Simulation summary

At the PBEsol ΔSCF on r²SCAN+rVV10 geometries level, a C atom (in C4H10O2Sb; bonded to 3 H and C; one of 2 alike) of the adsorbed product of the step O-H* + Sb(OEt)3 → O-Sb(OEt)2* + EtOH on hydroxylated α-cristobalite SiO2(101) (single silanols, 4.9 OH/nm²) (coverage 0.61 per nm²) (remark: not checked against measurements; the product may have lower forms; less sure, as electrons probably drifted into a level that the hole pulls down) shows a core-level C 1s binding-energy shift (relative to C bonded to 3 H and C in gaseous Sb(OEt)3) of -0.41 eV.

According to PBEsol ΔSCF on r²SCAN+rVV10 geometries, a C atom (in C2H5Zn; bonded to 2 H, C and Zn) of the adsorbed product of the step O-H* + ZnEt2 → O-ZnEt* + C2H6 on hydroxylated monoclinic HfO2(001), with 7.6 bridging OH per nm² (coverage 0.95 per nm²) (remark: not checked against measurements; the product may have lower forms) has a C 1s binding energy shift referenced to C bonded to 2 H, C and Zn in gaseous diethylzinc of -1.06 eV.

At the r²SCAN ΔSCF level, F on C's site next to Ga on Si's site in 4H-SiC [P63mc] (4H polytype, charge 0, on the Si site with 4 C at 1.89 to 1.90 Å and the C site with 4 Si at 1.89 Å, atom: C with 3 Si at 1.85 to 1.87 Å and 1 Ga at 1.95 Å, 2.0 Å from the defect) (remark: such values missed their lab check) shows a C 1s XPS chemical shift vs. the equivalent site in the defect-free crystal of -0.20 eV, a C 1s BE shift referenced to the mean over C sites in the pristine host of -0.22 eV, a C 1s initial-state CLS vs. the equivalent site in defect-free bulk of -0.07 eV and a final-state relaxation contribution to the C 1s BE shift from the perfect-lattice value at the same site of -0.13 eV.

According to PBEsol ΔSCF on r²SCAN+rVV10 geometries, a C atom (in C2H5Zn; bonded to 3 H and C) of the adsorbed product of the step O-H* + ZnEt2 → O-ZnEt* + C2H6 on chlorinated α-Al2O3(0001), with 5.1 terminal Cl and 5.1 bridging OH per nm² (coverage 0.73 per nm²) (remark: not checked against measurements; the product may have lower forms) has a C 1s core-level shift (CLS) relative to C bonded to 3 H and C in gas-phase ZnEt2 of -0.49 eV.